First-principles data

| Crystal | Symmetry | Functional | Result |
|---|---|---|---|
| NiPt2S4 | Fd-3m | r²SCAN shifted to the HSE06 gap | n$_{∞}$ 4.75; ε$_{inf}$ 22.6; refractive index at 589 nm 4.59; direct optical absorption onset E$_{onset}$ at 1 μm⁻¹ 1.13 eV; computed energy difference ΔE (absorption onset minus band gap) 0.62 eV; direct optical absorption onset E$_{onset}$ at 10 μm⁻¹ 1.34 eV |
| IrS$_{2}$Br | R$\bar{3}$m | r²SCAN+SOC | valence-band spin-splitting energy 0.00 meV; valence-band spin-splitting constant 0.00 eV Å; conduction-band spin splitting 0.00 meV; spin-splitting coefficient α$_{CB}$ 0.00 eV Å |
| LiK$_{2}$PO$_{4}$ | C2/m | r2SCAN meta-GGA | electron effective mass for density of states calculations 0.53 m_0; effective density of states for electrons at T = 300 K 9.6e+18 cm^-3; energy separation to the next conduction band 1.79 eV; hole effective mass m$_{p}$* 18 m_0; m$_{dh}$* 11 m_0; N$_{V}$ (300 K) 8.9e+20 cm^-3 |
| AuK$_{3}$S$_{2}$ | R$\bar{3}$c | r²SCAN+SOC | valence-band spin-splitting energy 0.00 meV; valence-band spin-splitting constant 0.00 eV Å; conduction-band spin splitting 0.00 meV; spin-splitting coefficient α$_{CB}$ 0.00 eV Å |